DFT results

Ti2ZrNbGe2Si6 [C222], +1.6% biaxial strain in the (010) plane, other dimensions held; PW91; calculated bandgap energy: 0.00 eV
trigonal Hg₃SeTe₂ [P3m1]; rev-vdW-DF2; calculated bandgap energy: 0.00 eV
tetragonal KAlF₄ (potassium aluminium tetrafluoride) [I4̄m2], +3% [100]/[001] shear strain; PW91; calculated bandgap energy: 6.49 eV
trigonal TiCl₂ (titanium(II) chloride) [P3̄m1], at a pressure of 0.5 GPa; PBE+D3(BJ); calculated bandgap energy: 0.00 eV
ZrO2 [Pca21], -1% biaxial strain in the (001) plane; HSE06@PBE; calculated bandgap energy: 5.93 eV [measured: unstrained ZrO2 (phase not stated): band gap 5.83 eV]
orthorhombic SnSi₂O₆ [C222], -0.8% biaxial strain parallel to (001); HSE06@PBE; calculated bandgap energy: 5.13 eV
tetragonal CuPb₂TeO₆ [I4/m], +2% biaxial strain parallel to (001); PBEsol; calculated bandgap energy: 0.23 eV
SiWO5 [I4mm]; PBEsol; calculated bandgap energy: 1.61 eV